DFT results

## a Ga dangling bond (backed by three N) near the interface of SiO2 on the polar faces of Al0.25Ga0.75N, 0.6 Å into the Al0.25Ga0.75N from interface 1, the metal face, (0001), of Al0.25Ga0.75N against SiO2, total charge 0, reaction: among the atoms of Ga-H + HF, a step that breaks Ga-H and O-H and forms Al-F, Ga-O, Ga-O and H-H
HSE06 results
remark: one path at one site in one model; may include a change elsewhere in the stack; not checked against measurements
initial-state energy E_IS referenced to the isolated neutral passivated dangling bond and HF(g): -1.06 eV
final-state energy E_FS measured from the neutral passivated site and gas-phase HF at infinite separation: -0.46 eV

## reactant complex of the gas-phase oxidative addition IrCp(CO) + Cl2 → IrCpCl2(CO), triplet electronic state
r²SCAN-D4//ωB97X-D3(BJ) results
remark: not checked against measurements; strong spin-orbit coupling is left out
enthalpy at 298 K with respect to the infinitely separated reactants: -3.6 kJ/mol